Simulation summary

SevenNet-l3i5 (machine-learned potential) gives BaCeFe2O6 (P4/mmm) a Hill shear modulus of 69.48 GPa, an aggregate Young's modulus Y (VRH) of 177.7 GPa, a C11 of 213.0 GPa, a C12 of 112.1 GPa, a C13 of 83.94 GPa and a C33 of 220.8 GPa.
MACE-MPA-0 (machine-learned potential) predicts that ordered Sr0.5Ca0.5Bi3 (No. 38) has a Hill shear modulus of 9.84 GPa, an aggregate Young's modulus Y (VRH) of 27.44 GPa, an ω_max(Γ) of the simulation cell of 126.0 cm^-1, a total energy with respect to the P4/mmm-ordered phase of -0.377 meV per atom, a Poisson's ratio from the Hill-averaged bulk and shear moduli of 0.395 and a longitudinal wave velocity of the polycrystalline aggregate of 2.518 km/s.
MACE-MPA-0 (machine-learned potential) predicts that HfWCN (No. 156) has a Hill shear modulus of 87.40 GPa, an aggregate Young's modulus Y (VRH) of 235.3 GPa, a C11 of 354.5 GPa, a C12 of 147.1 GPa, a C13 of 205.8 GPa and a C33 of 545.2 GPa.
PET-OMAD-S (machine-learned potential) predicts that ordered Sb2S0.5Se2.5 (No. 12) has a Hill shear modulus of 17.27 GPa, an aggregate Young's modulus Y (VRH) of 43.90 GPa, a Poisson's ratio from the Hill-averaged bulk and shear moduli of 0.271, a longitudinal wave velocity of the polycrystalline aggregate of 3.136 km/s, a transverse acoustic velocity v_T in polycrystalline form of 1.758 km/s and a Θ_D (elastic) of 193.8 K.
PET-OMat-S (machine-learned potential) predicts that IrCo4Al5 (No. 123) has a Hill shear modulus of 105.9 GPa, an aggregate Young's modulus Y (VRH) of 266.6 GPa, a C11 of 279.5 GPa, a C12 of 141.9 GPa, a C13 of 129.3 GPa and a C33 of 295.8 GPa.
MACE-MPA-0 (machine-learned potential) gives ordered Sr0.8Ca0.2O (No. 87) a Hill shear modulus of 58.83 GPa, an aggregate Young's modulus Y (VRH) of 144.3 GPa, a C11 of 169.0 GPa, a C12 of 48.52 GPa, a C13 of 46.24 GPa and a C33 of 170.6 GPa.
DFT (r2SCAN) gives PtNi2CuTi4 (No. 99) (remark: doubtful) a Hill shear modulus of 32.23 GPa and a Poisson's ratio from the Hill-averaged bulk and shear moduli of 0.410.
PET-OMAD-S (machine-learned potential) predicts that CaAg2Al (No. 194) has a Hill shear modulus of 26.43 GPa, an aggregate Young's modulus Y (VRH) of 68.68 GPa, a C11 of 112.0 GPa, a C12 of 55.30 GPa, a C13 of 38.31 GPa and a C33 of 60.26 GPa.
rev-vdW-DF2 gives Ca2PbBr6 (No. 162) a Hill shear modulus of 8.08 GPa, an aggregate Young's modulus Y (VRH) of 20.65 GPa, a C11 of 37.18 GPa, a C12 of 10.78 GPa and a C13 of 8.68 GPa.
SevenNet-0 (machine-learned potential) predicts that La2Pd6In (No. 164) has a Hill shear modulus of 18.18 GPa, an aggregate Young's modulus Y (VRH) of 51.19 GPa, a C11 of 124.3 GPa, a C12 of 84.16 GPa, a C13 of 77.54 GPa and a C33 of 107.3 GPa.
SevenNet-l3i5 (machine-learned potential) predicts that Sc3RhIr2Ge3 (No. 38) has a Hill shear modulus of 40.73 GPa, an aggregate Young's modulus Y (VRH) of 111.7 GPa, a Poisson's ratio from the Hill-averaged bulk and shear moduli of 0.371, a longitudinal wave velocity of the polycrystalline aggregate of 4.631 km/s, a transverse acoustic velocity v_T in polycrystalline form of 2.098 km/s and a Θ_D (elastic) of 275.3 K.
PET-OMat-S (machine-learned potential) predicts that Pd9Pb2Ge (No. 164) has a Hill shear modulus of 41.62 GPa, an aggregate Young's modulus Y (VRH) of 113.1 GPa, a C11 of 199.1 GPa, a C12 of 101.9 GPa, a C13 of 98.41 GPa and a C33 of 206.2 GPa.
PET-OMat-S (machine-learned potential) predicts that B3P2As (No. 25) has a Hill shear modulus of 136.9 GPa, an aggregate Young's modulus Y (VRH) of 310.4 GPa, a Poisson's ratio from the Hill-averaged bulk and shear moduli of 0.134, a Vickers hardness predicted by an empirical model of 20.67 GPa, a longitudinal wave velocity of the polycrystalline aggregate of 9.281 km/s and a transverse acoustic velocity v_T in polycrystalline form of 6.035 km/s.
DFT (PBEsol) predicts that LiTiRhGe (No. 216) (lattice parameters set to LiHfRhGe values) has a Hill shear modulus of 57.71 GPa, an aggregate Young's modulus Y (VRH) of 145.3 GPa, a C11 of 142.6 GPa, a C12 of 79.30 GPa and a C44 of 86.21 GPa.
DFT (r2SCAN) predicts that VRe2 (No. 227) (remark: doubtful) has a Hill shear modulus of 104.1 GPa, an aggregate Young's modulus Y (VRH) of 275.9 GPa, a C11 of 359.6 GPa, a C12 of 214.3 GPa, a C44 of 132.5 GPa and a Poisson's ratio from the Hill-averaged bulk and shear moduli of 0.325.
PET-MAD-S 1.6 (machine-learned potential) gives Au2ZnSiSeTe3 (No. 1) a Hill shear modulus of 10.20 GPa, an aggregate Young's modulus Y (VRH) of 26.70 GPa, a Poisson's ratio from the Hill-averaged bulk and shear moduli of 0.308, a longitudinal wave velocity of the polycrystalline aggregate of 2.344 km/s, a transverse acoustic velocity v_T in polycrystalline form of 1.234 km/s and a Θ_D (elastic) of 133.1 K.
PET-MAD-S 1.6 (machine-learned potential) gives K2LiSb (Cmcm) a Hill shear modulus of 6.09 GPa, an aggregate Young's modulus Y (VRH) of 16.07 GPa, a Poisson's ratio from the Hill-averaged bulk and shear moduli of 0.320, a longitudinal wave velocity of the polycrystalline aggregate of 3.094 km/s, a transverse acoustic velocity v_T in polycrystalline form of 1.590 km/s and a Θ_D (elastic) of 161.1 K.
DFT (r2SCAN) predicts that Na2Zn2AsP (No. 115) has a Hill shear modulus of 13.74 GPa, an aggregate Young's modulus Y (VRH) of 37.90 GPa, a C11 of 75.95 GPa, a C12 of 54.94 GPa and a C13 of 26.13 GPa.
DFT (PBEsol) predicts that Sr2MnTaO6 (Fm-3m) (remark: doubtful: the cell is unstable against strain in DFT) has a Hill shear modulus of 110.3 GPa, an aggregate Young's modulus Y (VRH) of 278.0 GPa, a C11 of 372.6 GPa, a C12 of 103.3 GPa, a C44 of 96.55 GPa and a Poisson's ratio from the Hill-averaged bulk and shear moduli of 0.260.
MACE-MPA-0 (machine-learned potential) gives Mn3Pt4Ni (No. 65) a Hill shear modulus of 75.18 GPa, an aggregate Young's modulus Y (VRH) of 199.4 GPa, a Poisson's ratio from the Hill-averaged bulk and shear moduli of 0.326, a longitudinal wave velocity of the polycrystalline aggregate of 4.509 km/s, a transverse acoustic velocity v_T in polycrystalline form of 2.292 km/s and a Θ_D (elastic) of 313.2 K.
MACE-MPA-0 (machine-learned potential) gives Sc5SeO4 (No. 166) a Hill shear modulus of 90.22 GPa, an aggregate Young's modulus Y (VRH) of 229.7 GPa, a C11 of 311.7 GPa, a C12 of 117.3 GPa, a C13 of 106.0 GPa and a C33 of 248.1 GPa.
MACE-MPA-0+D3(BJ) (machine-learned potential) gives Na2H4InO4Cl (No. 129) a Hill shear modulus of 10.72 GPa, an aggregate Young's modulus Y (VRH) of 28.63 GPa, a C11 of 35.99 GPa, a C12 of 23.36 GPa, a C13 of 25.68 GPa and a C33 of 41.82 GPa.
MACE-MPA-0 (machine-learned potential) predicts that PbSnSb2O8 (No. 12) has a Hill shear modulus of 43.63 GPa, an aggregate Young's modulus Y (VRH) of 108.2 GPa, a Poisson's ratio from the Hill-averaged bulk and shear moduli of 0.240, a longitudinal wave velocity of the polycrystalline aggregate of 4.394 km/s, a transverse acoustic velocity v_T in polycrystalline form of 2.570 km/s and a Θ_D (elastic) of 347.1 K.
Stillinger-Weber (force field) gives Hg3ZnSTe3 (No. 160) a Hill shear modulus of 16.84 GPa, an aggregate Young's modulus Y (VRH) of 45.36 GPa, a C11 of 74.33 GPa, a C12 of 38.70 GPa, a C13 of 35.46 GPa and a C33 of 75.82 GPa.